| Formula | Symmetry | Theory | Frohlich parameter (hole) | Fröhlich α for electrons |
|---|---|---|---|---|
| CuBe2GaSe4 (copper beryllium gallium selenide) | I-42m, no. 121 | DFT-r2SCAN | 0.51 | 0.42 |